Crystal; Space group; Case; Functional; Remark; Result
tetragonal Ga2Ti2Hf; P4/mbm, no. 127; -; HSE06; -; D(E) averaged from about 0.2 eV below to about 0.2 eV above E_F 0.734 states/eV per atom
tetragonal CuPt2Co(100) surface; I4/mmm, no. 139; 3.8-Å-thick slab; r²SCAN; -; "average nearest-neighbor distance 2.561 angstrom; distance between the top and bottom atomic planes of the slab 2.214 angstrom; shortest interatomic distance 2.544 angstrom"
tetragonal Al3FeSc4(110) surface; P4/mmm, no. 123; 9.1-Å-thick slab; SCAN+rVV10; -; "D(E) averaged from about 0.2 eV below to about 0.2 eV above E_F 0.559 states/eV per atom; degree of spin polarisation around E_F 2.24 %; largest on-site spin moment 2.410 μB"
monoclinic Hf3S2Se3Te; Cm, no. 8; two-dimensional crystal, 2-layer stack; r²SCAN+SOC; -; ionization potential 5.19 eV
triclinic ordered Cs0.25Rb0.75Se3; P1, no. 1; -; HSE06; -; volume per atom 36.0 Å3/atom
NbMnRu2; C2/m; -; PBEsol; -; "D(E) averaged from about 0.4 eV below to about 0.4 eV above E_F 0.664 states/eV per atom; degree of spin polarisation around E_F 24.16 %; largest on-site spin moment 3.279 μB"
rhombohedral NiRuMo2Si2; R3m, no. 160; neutral Ru vacancy, simulation box of 24 atoms; BEEF-vdW; -; "D(E) averaged from about 0.4 eV below to about 0.4 eV above E_F 0.772 states/eV per atom; cell spin magnetic moment 0.001 μB; largest on-site spin moment 0.000 μB"
RbAuZnS2; Cmme; neutral Rb vacancy, 30-atom cell; HSE06; -; "computed largest spacing between adjacent energy levels near the Fermi level 2.856 eV; computed energy separation between the highest filled and lowest empty states 0.000 eV"
orthorhombic BiSc2LaO6; Pmm2, no. 25; neutral Sc vacancy, simulation box of 30 atoms; TASK; -; computed energy separation between the highest filled and lowest empty states 1.786 eV
tetragonal PtFe3(100) surface; I4/mmm, no. 139; 5.5-Å-thick slab; PBEsol+DMFT; -; computed band-gap energy 0.00 eV
Zr4InC2S; P-6m2; (11-20) surface, 8.4 Å film; r²SCAN+D3(BJ); -; D(E) averaged from about 0.2 eV below to about 0.2 eV above E_F 0.583 states/eV per atom
monoclinic SnGa3Pd; P21/m, no. 11; -; HSE06; -; D(E) averaged from about 0.2 eV below to about 0.2 eV above E_F 0.280 states/eV per atom
orthorhombic Ni2PtRu3(100) surface; Pmma, no. 51; 7.4-Å-thick slab; SOGGA; -; D(E) averaged from about 0.2 eV below to about 0.2 eV above E_F 1.705 states/eV per atom
CdHg4SSe4; I-4m2; -; HSE06; -; computed band-gap energy 0.21 eV
ScSiSe3; -; Tl substitutional on Si in a sheet, 1 out of 8; LDA; -; "cell spin magnetic moment 0.997 μB; largest on-site spin moment 0.102 μB"
tetragonal ordered Fe3Ga0.5Al0.5; P4/mmm, no. 123; Ni substitutional on Fe (next to 4 Al and 8 Fe), Ni doping level: 16.7%; r²SCAN-L; -; "D(E) averaged from about 0.4 eV below to about 0.4 eV above E_F 0.600 states/eV per atom; degree of spin polarisation around E_F -51.00 %; cell spin magnetic moment 12.15 μB; largest on-site spin moment 2.482 μB"
super-Cmcm InSb; -; Si substitutional on In (site 1 of 2), 1 out of 12; OFR2; doubtful: it includes the strain energy of another functional's geometry; energy of substitution 0.85 eV
hexagonal AgTaS2; P63/mmc, no. 194; -; HSE06; -; computed energy separation between the highest filled and lowest empty states 0.087 eV
orthorhombic K4Ag2SbBi; Amm2, no. 38; neutral antisite Bi on the Sb sublattice, 32-atom supercell, elemental reference states; r²SCAN; -; ΔE_f 0.35 eV
tetragonal TiSc4N4(100) surface; I4/m, no. 87; 3.5-Å-thick slab; HSE06; doubtful: it includes the strain energy of another functional's geometry; surface formation energy 1.73 J/m²
trigonal SnSi6C; P3m1, no. 156; neutral Si vacancy (site 2 of 6), 32-atom supercell, elemental reference states; PET-MAD-S 1.6 (machine-learned potential); -; ΔE_f 3.34 eV
triclinic W3Mo3SrS8; P1, no. 1; -; mBEEF; doubtful: the cells may differ in a second way, such as a distortion that only some of them made, so their differences needn't come from the stated change; D(E) averaged from about 0.4 eV below to about 0.4 eV above E_F 0.400 states/eV per atom
orthorhombic BiZr2Sc(001) surface; Cmcm, no. 63; 8.5-Å-thick slab; HSE06; -; electron work function 3.66 eV
tetragonal SnIn2ZnSb4(100) surface; I-42m, no. 121; 16.0-Å-thick slab; LDA; -; ionization potential 4.91 eV